formula & system & functional & remark & transition-state energy relative to that on the clean surface, both referenced to the gas phase [eV] \\
\hline
reaction Cu(dmap)2* → Cu(CH3N(CH3)CH2C(CH3)O)(dmap)* + H* on Al-terminated θ-CuAl2(001) precovered with 1.6 dmap per nm² & 1.83 nm² cell, dmap: 1-dimethylamino-2-propoxide & RPBE//rev-vdW-DF2 & the layer rearranges into a higher form than its reference, and a lower one may exist; it binds differently on the clean surface & 1.58 \\
cleavage reaction C2H2(a) → 2 CH(a) on the CO-covered Rh(111) facet (6.0 CO per square nanometre) & 1.01 nm² of surface per periodic cell & optB88-vdW//rev-vdW-DF2 & the same calculation in rev-vdW-DF2 missed its lab check on clean surfaces' barriers; the clean surface's value is doubtful & 0.03 \\